{"formula": "Y2ScInN4", "sg": "I4/mmm", "case": "at 6 GPa", "xc": "r2SCAN", "cell volume per atom [Å³/atom]": 13.0}
{"formula": "Ti4Cr4C3N", "sg": "I4mm, tetragonal", "xc": "rSCAN", "calculated VBM–CBM gap [eV]": 0.00}
{"formula": "NaSr2LaSe4", "sg": "P2/m, monoclinic", "xc": "PBEsol+D3", "cell volume per atom [Å³/atom]": 28.0}
{"formula": "SrPdAuSi2", "sg": "I-4m2, tetragonal", "case": "-2.4% uniaxial deformation along [110]", "xc": "HSE06", "cell volume per atom [Å³/atom]": 19.0}
{"formula": "LiSi2P3", "sg": "Imm2, orthorhombic", "xc": "r2SCAN", "formation energy per atom [eV per atom]": -0.37}
{"formula": "Ti2PdAl3", "sg": "R-3m", "case": "on the lattice of Zr2PdAl3", "xc": "HSE12s", "calculated VBM–CBM gap [eV]": 0.00}
{"formula": "PtAu5", "sg": "Cmmm, orthorhombic", "case": "-3.6% biaxial strain parallel to (100)", "xc": "HISS", "lowest zone-center optical phonon frequency (negative if imaginary) [1/cm]": 66.54}
{"formula": "Cd4SnTe5", "sg": "Imm2, orthorhombic", "xc": "r2SCAN", "cell volume per atom [Å³/atom]": 37.2}
{"formula": "K3PS4", "sg": "I-43m, cubic", "xc": "AM05", "calculated VBM–CBM gap [eV]": 2.78}
{"formula": "Rb2CaBrClI2", "sg": "Immm, orthorhombic", "xc": "rev-vdW-DF2", "formation energy per atom [eV per atom]": -2.11}
{"formula": "PtPdNi4", "sg": "F-43m, cubic", "xc": "PBEsol+SOC", "net spin moment [μB per atom]": 0.49}
{"formula": "MgTaRuIr", "sg": "F-43m", "xc": "r2SCAN", "cell parameter a [Å]": 6.238, "crystal density [g/cm^3]": 13.64, "average distance from each atom to its closest neighbor [Å]": 2.701}